First-principles data

At the r2SCAN meta-GGA level, Zr3Mn2Si3 [Cmcm] shows a magnetic moment of 0.00 μB/atom.
At the r2SCAN meta-GGA level, Al₂InCa₈ [Immm] shows a magnetic moment of 0.03 μB/atom.
At the r2SCAN+U level, CeB₂O₄Cl [P1̄] shows a magnetic moment of 0.12 μB/atom.
According to r2SCAN+U, KMnS₂O₈ [C2/m] has a magnetic moment of 0.00 μB/atom.
According to r2SCAN meta-GGA, In₂FeZr₆ [P6̄2m] has a magnetic moment of 0.00 μB/atom.
At the r2SCAN+U level, MoFeSbO₆ [P4₂nm] shows a magnetic moment of 0.00 μB/atom.
According to r2SCAN+U, NpPbCa₂O₆ [R3] has a magnetic moment of 0.00 μB/atom.
At the r2SCAN+U level, K₂NiC₂O₆ [R3̄m] shows a magnetic moment of 0.00 μB/atom.